Within r²SCAN, HfIrAs (Pnma) is found to have a magnetic moment of 0.00 Bohr magnetons per atom.
Within r²SCAN, NaMnTe2 (I212121) is found to have a magnetic moment of 0.00 Bohr magnetons per atom.
BaNiO2 (Cmcm) was studied in r²SCAN, where its magnetic moment equals 0.00 Bohr magnetons per atom.
NiCoMn2O6 (R3) was studied in r2SCAN+U, where its magnetic moment equals 0.10 Bohr magnetons per atom.
Au(IO3)2 (P2_1/c) was studied in r²SCAN, where its magnetic moment equals 0.00 Bohr magnetons per atom.
Within PBE, LaCdBiO (P4/nmm) is found to have a magnetic moment of 0.00 Bohr magnetons per atom.
Within r2SCAN+rVV10, Na2CaCdSb2 (Pmc2_1) is found to have a magnetic moment of 0.00 Bohr magnetons per atom.
NbMoBC (Cmcm) was studied in PBE, where its magnetic moment equals 0.00 Bohr magnetons per atom.